Task: estimate the r2SCAN, harmonic result for Mg13S12Te [#12].
Answer: lowest zone-center optical phonon frequency from r2SCAN (imaginary modes shown as negative) 61 cm^-1, largest vibrational wavenumber at the Brillouin-zone centre (r2SCAN, LO shift omitted) 394 cm^-1, lowest phonon frequency at cell-doubling wave vectors from r2SCAN (negative values denote imaginary modes) 33 cm^-1, max. imag. phonon freq. (r2SCAN, listed as negative, 0 if none) 0 cm^-1, upper limit of the r2SCAN phonon spectrum 409 cm^-1 and average phonon frequency (r2SCAN) 217 cm^-1

Q: What does DD-r2SCANH with spin-orbit coupling give for copper zinc aluminum selenide (CuZn2AlSe4) [#121]?
A: The DD-r²SCANH Eg(min. direct) − Eg(fundamental) is 0.00 eV.